Calculated properties

α-cristobalite SiO2(101) surface with 4.9 single silanol groups/nm², reaction O-H* + SiMe(OMe)3 + MeNH2 → O-SiMe(OMe)2* + MeOH + MeNH2 (first ligand exchange), A_cell = 1.63 nm²; r²SCAN+rVV10; calculated gap of the thin slab with its surface states (before the step) 6.71 eV; calculated gap of the thin slab with its surface states (after the step, with any gaseous product gone) 6.12 eV
NH2 on the P-dimer-terminated InP(100)-(2×2) surface with one H on each dimer, intact molecule, surface coverage 0.72 nm^-2; RPBE-D3//r²SCAN+rVV10 (remark: not checked against measurements; a self-trapped state could be lower; the gap nearly closes, so it's sensitive to the cell and method; at best metastable, as a reacted form is lower in r2SCAN+rVV10); adsorption energy (negative if bound) -1.51 eV
a-InGaZnO (In:Ga:Zn = 5:1:6), O atom (bonded to 4 In; 2.81 Å from the defect) at an O vacancy with one H 3.7 Å away (charge -1; as H on metal; the missing O was bonded to 2 In and 2 Zn; the metals nearest to the vacant site are Zn at 1.8 Å, In at 2.0 Å, Zn at 2.3 Å, In at 2.7 Å and In at 3.4 Å); HSE06 on r²SCAN geometries (remark: such values missed their lab check; a learned potential made the glass; it may ionize in a larger cell; metals trap two of the electrons, and in HSE06 such forms are almost never as stable as charge +1); quadrupole coupling C_Q of ¹⁷O 4.65 MHz
amorphous gallium-zinc oxide (2:1 Ga:Zn), O atom (bonded to 3 Ga and 1 Zn at 1.86 to 2.13 Å), defect-free, melt-quenched sample 6; r2SCAN meta-GGA (remark: such values missed their lab check; a learned potential made the glass); quadrupole coupling C_Q of ¹⁷O 3.98 MHz; field-gradient asymmetry η 0.61
α-aluminum(III) oxide, Zn_{Al}–Mg_{Al} complex, charge-state-specific ground-state geometry; HSE06 hybrid DFT (remark: its two charges lie on unlike sites or axes; not checked against measurements); transition level above valence band (0/-1) 0.93 eV; pressure coefficient of the transition level's height above the valence band (0/-1) 0 meV/GPa; pressure coefficient of the transition level's depth below the conduction band (0/-1) 51 meV/GPa
adsorbate-free Mo (110) facet, S atom (bonded to C, and to 2 Mo of the surface) of intact adsorbed COS, at a coverage of 0.89/nm²; PBEsol ΔSCF on r²SCAN+rVV10 geometries (remark: not checked against measurements; partly dissociated, with a bond stretched by over 18%; at best metastable, as a reacted form is lower); core-level S 2p3/2 binding-energy shift (relative to S bonded to C in gaseous COS, after adding the adsorbate-free surface's work function) -3.89 eV
ferroelectric o-phase (Pca21) Hf0.5Zr0.5O2 (001) layer between two grounded W (110) contacts, 8 cation planes thick, ordered alloy, bcc W strained to fit the film, single domain, polarization counted from cubic fluorite, with Ge in place of all the outermost cations at its top interface, polarized away from the top interface; HSE06 band edges on the r²SCAN+rVV10 line-up (remark: this method missed its lab check; an interface reacted); electron barrier (interface that the polarization points away from) 3.14 eV; electron barrier (interface that the polarization points toward) 2.48 eV; hole barrier (interface that the polarization points away from) 2.66 eV; hole barrier (interface that the polarization points toward) 3.33 eV
the aqueous cleavage of the Si-O bond of Si(CH3)2(OH)-OSiH3 (a cluster model of a low-k organosilicate) by water (helped by NH3), 3 further explicit waters, etchant at 1 mol/L, associative path; B3LYP-D4/C-PCM (remark: this method missed its lab check); Gibbs energy rise at 25 °C (between the two points that set ωB97M-V's barrier) 89.2 kJ/mol
amorphous Ta2O5 surface at a coverage of 4.7 OH per nm², C atom (in C4H10AlO; bonded to 3 H and C; one of 2 alike) of the adsorbed product of the step O-H* + AlMe2(OiPr) → O-AlMe(OiPr)* + CH4, at a coverage of 0.79/nm²; HSE06 ΔSCF on r²SCAN+rVV10 geometries (remark: its lab check passed, but had no case like this; one small patch, and a learned potential made the glass; the surface is metastable, as it has a lower form; the product may have lower forms); core-level C 1s binding energy (from the vacuum level of the adsorbate-free surface, calibrated to one measured line) 289.35 eV
oxidation of the Si-Si bond in the silicon cluster model Si(SiH3)(OH)2-SiH3 by HOCl in aqueous solution, oxidation by a one-step mechanism, 1 mol dm⁻³ etchant, 3 explicit water molecules added; ωB97M-V/SMD//B3LYP-D4 (remark: this method missed its lab check; only the oxidant's O transfer was searched, and its Cl transfer may be much faster); gas-phase electronic part of the Gibbs energy barrier at 25 °C 51.4 kJ/mol; continuum solvation part of the Gibbs energy barrier at 25 °C -35.1 kJ/mol; zero-point part of the Gibbs energy barrier at 25 °C 0.5 kJ/mol; thermal enthalpy part of the Gibbs energy barrier at 25 °C -3.0 kJ/mol; entropic (-TΔS) part of the Gibbs energy barrier at 25 °C 60.1 kJ/mol
a-InGaZnO (In:Ga:Zn = 1:1:4), Zn atom (bonded to 4 O; 3.91 Å from the defect) at an O vacancy (charge 0; the missing O was bonded to 4 Zn; nearest metals Zn at 1.6 Å, Zn at 1.7 Å, Zn at 1.8 Å, Zn at 1.8 Å and Ga at 3.5 Å); r2SCAN meta-GGA (remark: not checked against measurements; a learned potential made the glass; with the core hole its sign may differ); initial-state Zn 1s binding-energy shift (relative to its element's mean in the defect-free film) 0.19 eV; initial-state Zn 1s binding-energy shift (relative to the same atom without the defect) -0.04 eV
diffusion of the pair of substitutional B and a vacancy on Si sites along the (114)[1-10] symmetric tilt grain boundary in C11b WSi2; RPBE (remark: not checked against measurements); migration barrier (along [1-10]) 1.19 eV; migration barrier (along [22-1]) 2.42 eV; migration barrier in the easiest direction minus the bulk's 0.55 eV; migration barrier in the easiest direction minus the bulk's, plus the segregation energy -2.18 eV
the reaction Al(N(CH3)2)2* + ZrCl4* → Al(N(CH3)2)2Cl* + ZrCl3* on Al-terminated D023-ZrAl3(110); r²SCAN+rVV10//rev-vdW-DF2 (remark: the same calculation in rev-vdW-DF2 missed its lab check); activation barrier from the separately adsorbed reactants 0.73 eV
Si vacancy with 3 added H atoms near the Si2N2O/Si(001) interface, z = 3.5 Å into Si, with z = 0 at interface 1; TASK (remark: one site in one model; includes a wider rearrangement of the stack; an unsure charge correction; a broken-symmetry spin state; the same calculation in HSE06 missed its lab check); transition level above valence band of Si (+1/0) 0.78 eV
amorphous indium-gallium oxide (3:1 In:Ga), O atom (bonded to 4 In; to 3 In without the defect; 3.63 Å from the defect) at interstitial H (charge -1; as H on metal; nearest metals Ga at 1.6 Å, In at 2.4 Å, In at 3.1 Å, In at 3.3 Å and Ga at 3.6 Å); r2SCAN meta-GGA (remark: such values missed their lab check; a learned potential made the glass; usually not the lowest form at this charge; includes a lasting rearrangement of the glass); quadrupole coupling C_Q of ¹⁷O 2.79 MHz; field-gradient asymmetry η 0.56
Zn/Al(100), single adatom at a close-packed step; DFT (PBEsol); energy at the step's foot relative to the terrace -0.163 eV
anatase TiO2 with 1 Lu for Ti and 1 interstitial H in 16 formula units, lowest arrangement found, stress-free; DFT-LDA (remark: the same calculation in r2SCAN+rVV10 missed its lab check; the rutile cell can't hold a distortion that may lower it; these methods wrongly put other TiO2 phases below rutile); energy relative to the rutile phase -22.3 meV per formula unit
Hf2Si2O5N2 glass, one H2 molecule, most stable site in a single supercell, center 2.5 Å from the nearest unperturbed host atom, shortest guest–host distance d(H–O) = 2.47 Å, static; r²SCAN+rVV10 (remark: a learned potential made the glass); Bader charge of the molecule -0.01 e; bond length in the molecule 0.746 Å; largest displacement of an atom of the glass 0.12 Å; strain energy of the glass 0.03 eV
amorphous HfO2 with 6.7 OH per nm², then modified (OH replaced by Br: 6.7 per nm²), recoil ejection of HfBr3 from the surface, kick along the outward normal to the group HfBr3 as a whole with ligands that it shared with its neighbours, which has 2 Hf-O and 1 Br-Hf bonds to the surface and whose Hf lies 2.07 Å below the highest atom, 1.19 nm² cell at 0 K, one trajectory after a recoil of 10.58 eV, the departing fragment being the kicked atoms with any ligands that hung on them, less any that have broken away; r²SCAN molecular dynamics (remark: a learned potential made the glass); force pulling the departing fragment back (at 26.04 fs) 4.44 eV/Å; force pulling the departing fragment back (at 50.04 fs) 2.50 eV/Å; force pulling the departing fragment back (at 80.04 fs) 3.62 eV/Å; force pulling the departing fragment back (at 113.04 fs) 0.25 eV/Å; force pulling the departing fragment back (at 149.04 fs) 3.29 eV/Å; force pulling the departing fragment back (at 191.04 fs) 2.59 eV/Å
ordered Hf0.5Zr0.5O2 [Pc], S_{O}, O site, CN = 2 Hf + 2 Zr, ⟨d⟩ = 2.19 Å, M = 0 μB (q = +6) and 1 μB (q = +5); r2SCAN meta-GGA (remark: it has rearranged away from the named sites; one charge is never the lowest (negative U); an unsure charge correction; a lower structure may be missing); mass-weighted displacement ΔQ between the charge states (+6/+5) 3.95 amu^½ Å; largest displacement of an atom between the charge states (+6/+5) 0.42 Å
Fe(C2H7O7P2)(H2O)5⁺ (aq), octahedral, quintet, ligand bound by 1 phosphoryl O, protonated at alcohol O and phosphoryl O ×3; ligand, in any protonation state: 1-hydroxyethane-1,1-diphosphonate; ωB97M-V/SMD//B3LYP-D4 with no outer waters; intrinsic atomic orbital charge on Fe 1.43 e; intrinsic atomic orbital charge on the 1-hydroxyethane-1,1-diphosphonate ligand -0.74 e; mean intrinsic atomic orbital charge per water ligand 0.06 e; intrinsic atomic orbital charge on the most positive H 0.448 e; spin population on Fe 3.79
polar orthorhombic (Pca21) HfO2 with Mg on 3.12% of the cation sites and Ta on 6.25% of the cation sites, stress-free, one quasi-random Hf29Ta2MgO64 cell, single domain, axis 1 the long one and 3 along the polarization as counted from fluorite; r²SCAN+rVV10; clamped-ion piezoelectric constant e33 0.61 C/m²; internal-strain part of the piezoelectric constant e33 -2.02 C/m²; clamped-ion elastic constant C33 456 GPa
bare (111)-oriented Ir, band of the rock of CH3 bonded to Ir (2 modes per cell) at the reacting site before the step Me* + H* → CH4 (earlier: CH4 dissociates at a bond to H), 1.0 nm² per periodic cell; rev-vdW-DF2 (remark: such values missed their lab check in r2SCAN+rVV10); harmonic wavenumber (intensity-weighted mean) 744 cm-1
monoclinic InGaZnO4 (indium gallium zinc oxide) [P2/m], O_{i}–Al_{Ga} complex, Ga and Zn arranged in rows, defect of C1 symmetry in the -2 charge state; PBEsol at r²SCAN's lattice (remark: the structure may be metastable in r2SCAN); mean distance from Al to 3 O neighbours (for the defect's Al) 1.803 Å; bond length O-Ga (at the defect) 1.869 Å
one zirconium atom on an unsupported 1T-phase PtS2 monolayer with one sulfur vacancy on the upper side; RPBE on r²SCAN+rVV10 geometries (remark: the same calculation in r2SCAN+rVV10 missed its lab check; at its deepest site the atom has taken the place of one Pt, which it pushed off; a lower state that displaces an atom of the sheet isn't counted); binding energy (at its deepest site, against the free atom, positive if bound) 7.04 eV; energy relative to an adatom on the pristine sheet (at its deepest site) -2.22 eV
sixfold-coordinated site on the α-AlF3 (01-12) surface, reaction Al(NMe2)* + F* + HNMe2(g) → Al(NMe2)2* + HF(g) at a top Al atom (originally bonded to 6 F), 1.92 nm² slab cell; r²SCAN+rVV10 (remark: not checked against measurements; a state may be metastable); reaction energy of the ligand's uptake 1.39 eV
the reaction MoO2Cl2* + Si* → MoO2Cl* + SiCl* on Si-terminated Mo3Si(110) precovered with 8.9 Si per nm², 1.35 nm² cell; harmonic transition-state theory on r²SCAN+rVV10//rev-vdW-DF2 (remark: the same calculation in rev-vdW-DF2 missed its lab check on clean surfaces' barriers; an adsorbed state may be short-lived; the surface itself rearranges; the layer rearranges into a higher form than its reference, and a lower one may exist; a lower path, on which other bonds change too, may exist; may be too fast, as any rise to the separated fragments isn't counted; further bonds break past the saddle); log10 of the forward rate constant in s⁻¹ (200 °C, per site at unit coverages) 3.1; log10 of the forward rate constant in s⁻¹ (300 °C, per site at unit coverages) 4.8; log10 of the forward rate constant in s⁻¹ (400 °C, per site at unit coverages) 5.9
rock-salt magnesium monoxide, Na_{Mg}–N_{O} complex, charge 0, spin 1, about C2v symmetry, nucleus: N with 5 Mg at 2.19 to 2.22 Å and 1 Na at 2.24 Å, part of the defect and with the most spin; r²SCAN on HSE06 geometries (remark: in a test radical the isotropic part was over 25% off the all-electron value); isotropic ¹⁴N hyperfine coupling a 31.7 MHz; axial ¹⁴N hyperfine coupling b (A∥ = a + 2b) -18.6 MHz
rutile MgF2 [P42/mnm], Se on F's site, with the pure elements as reservoirs; HSE06 hybrid DFT (remark: not checked against measurements); formation energy with Fermi level at valence band top (charge 0) 8.19 eV; formation energy with Fermi level at valence band top (charge -1) 14.03 eV
orthorhombic Hf0.5Zr0.5O2(100) on amorphous Al2O3, interstitial O (charge -2; 3.4 Å into the amorphous Al2O3 from the interface; nearest its centre are O at 0.0 Å, Al at 1.8 Å and Al at 1.8 Å) in a stack; PBEsol on HSE06 geometries (remark: atoms' shifts narrowly missed their lab check; one small model of the interface; the alloy is an ordered stand-in; includes a wider rearrangement of the stack; a lower structure may be missing); initial-state O 1s binding-energy shift caused by the defect (one atom 2.8 Å from the defect's centre) -0.53 eV; initial-state Al 2p binding-energy shift caused by the defect (one atom 2.9 Å from the defect's centre) -0.03 eV; initial-state O 1s binding-energy shift caused by the defect (one atom 3.0 Å from the defect's centre, the lower in value of 2 sorts there) -0.69 eV; initial-state O 1s binding-energy shift caused by the defect (one atom 3.0 Å from the defect's centre, the higher in value of 2 sorts there) -0.32 eV; initial-state O 1s binding-energy shift caused by the defect (one atom 3.1 Å from the defect's centre, the lower in value of 2 sorts there) -0.57 eV; initial-state O 1s binding-energy shift caused by the defect (one atom 3.1 Å from the defect's centre, the higher in value of 2 sorts there) -0.31 eV
hexagonal TaN (tantalum(III) nitride) [P-6m2], vacancy-assisted palladium migration, substitutional on the N site, paired with V_N; optB86b-vdW on r²SCAN geometries (remark: the same calculation in r2SCAN missed its lab check); activation energy of diffusion at a fixed vacancy concentration 2.80 eV
a 3-atom Zn cluster on bare GaAs(110), lowest form found, unreacted with the surface; r²SCAN+rVV10 (remark: this method missed its lab check; may include a change of the surface itself); binding energy per atom against isolated adatoms (positive if bound) 0.05 eV; energy to detach one atom as an isolated adatom 0.27 eV; energy per atom relative to the bulk metal 0.61 eV; binding energy per atom against free atoms (positive if bound) 1.07 eV